Calculated properties

Within HISS, an As vacancy with added F near the interface of Al2O3 on cation-terminated In0.5Ga0.5As(001) (7.9 Å into the In0.5Ga0.5As from interface 1, the upper cation-terminated (001) face of In0.5Ga0.5As against Al2O3) (remark: one site in one model; the same calculation in HSE06 missed its lab check) is found to have an E(+2/0) − EV, with EV of In0.5Ga0.5As of 0.50 eV.